DFT results

crystal	case	functional	electron work function [eV]
ScIrGa2	(110) surface slab, about 8 Å thick (on the ordered crystal's own axes), with Mg for the outermost Sc	LDA	4.07